Calculated properties

Mo3 Rb1 Se3(10-10) slab [P63/m], 8.0 Å thick layer | r²SCAN | vacuum work function: 2.92 eV
Rh3 Ta1 [P63/mmc] | PET-OMat-S (machine-learned potential) | formation energy: -0.59 eV/atom
Mo2 S1 Te3 [Pmn21] | HSE (remark: doubtful: it includes the strain energy of another functional's geometry) | formation energy: -0.46 eV/atom
H3 Hg1 P1 [P21/m] | TASK | absorption edge at α = 10 μm⁻¹: 3.551 eV | power reflection coefficient at 589 nm: 12.38 % | index of refraction at 589 nm: 2.086 | 589 nm extinction coefficient: 0.000 | index of refraction at 193 nm: 1.370 | 193 nm extinction coefficient: 1.202
B1 CrN, Au-for-Cr substitution, substitution level 1/16 | DFT-LDA (remark: not the ground state; doubtful: it includes the strain energy of another functional's geometry) | ΔE_sub: 6.09 eV
F2 O2 W1 [Cc], 2D sheet, number of layers: 2 | HSE | electron affinity χ: 6.47 eV
Bi2InS4Cl [C2/m], Si substituting for Bi, 1 in 6 | HLE17 | calculated max. energy gap near E_F: 1.763 eV | calculated energy gap between occupied and unoccupied states: 1.763 eV
Heusler TiNi2Ga(110) slab [Fm-3m], 6.2 Å thick layer | r²SCAN | mean NN distance: 2.451 Å | film thickness (nucleus to nucleus): 4.190 Å | closest atom–atom distance: 2.407 Å
TiS2 [I4/m], neutral S vacancy (site 1 of 2), 36-atom cell | DFT-LDA (remark: doubtful: the moment doesn't fit the electron count, so bands are partly filled on this k-mesh) | total spin magnetic moment of the cell: 0.821 Bohr magnetons | largest on-site spin moment: 0.397 Bohr magnetons
Al21 Pt8 [I41/a], Ni-for-Pt substitution (10-fold site), substitution level 1/16 | r2SCAN+SOC | D(E) averaged from about 0.4 eV below to about 0.4 eV above E_F: 0.197 states/eV per atom
Sr2LuWO6 [C2/m], neutral Sr interstitial, 30-atom cell, from the pure elements | AM05 (remark: doubtful: it includes the strain energy of another functional's geometry) | energy of formation: 5.04 eV
C1 In2 La6 O1 [Fm-3m], Sc-for-In substitution, substitution level 1/8 | GGA-PBEsol (remark: doubtful) | ΔE_sub: 2.41 eV
CaWO4 [I41/a] | vdW-DF-C09 | calculated minimum vertical band gap: 4.182 eV
MgVO3 [Cmcm], (010) surface, 15.2 Å film | GGA-PBEsol | electron affinity χ: 3.80 eV
Mn3 Ni2 Re3 Si8 Y4 [I-42m] | SevenNet-l3i5 (machine-learned potential) | transverse sound velocity v_t of the polycrystalline aggregate: 2.696 km s⁻¹ | Debye temperature from elastic constants: 355.1 K
Hf1 S3 Se3 Sn2 [R3], 2D sheet, 1 monolayer | optPBE-vdW (remark: doubtful) | VBM depth below vacuum: 6.22 eV
A15 Mo3Ge [Pm-3n], Mg substituting for Ge, 1 in 8 | MS-PBEl (remark: doubtful: it includes the strain energy of another functional's geometry) | ΔE_sub: 1.49 eV
ZrRu6P4 [P-6m2], neutral Ru vacancy (4-fold site), 33-atom cell | r2SCAN+D3(BJ) | D(E) averaged from about 0.4 eV below to about 0.4 eV above E_F: 0.421 states/eV per atom
Au1 Ga2 Mg2 [C2/m] | r²SCAN | a: 9.875 Å | cell length b: 3.609 Å | c: 11.16 Å
Mo4 Ni1 W1 [P-1] | GGA-PBEsol | bulk modulus K: 268 GPa
As2 Nb3 P1 [Imm2] | vdW-DF-cx (remark: doubtful: it includes the strain energy of another functional's geometry) | formation energy: -0.80 eV/atom
CaRhAsF [P4/nmm] | r²SCAN | a: 4.023 Å | c: 8.190 Å
Ba2In2O5 [Pmm2], Cd substituting for In (6-fold site), 12.5% Cd | WC (remark: doubtful) | total spin magnetic moment of the cell: 0.000 Bohr magnetons | largest on-site spin moment: 0.000 Bohr magnetons
cubic perovskite BaNbO3 [Pm-3m], Mn-for-Nb substitution, 12.5% Mn doping | r2SCAN+rVV10 | D(E) averaged from about 0.4 eV below to about 0.4 eV above E_F: 0.237 states/eV per atom | DOS spin polarization near E_F: -20.65 % | largest on-site spin moment: 4.237 Bohr magnetons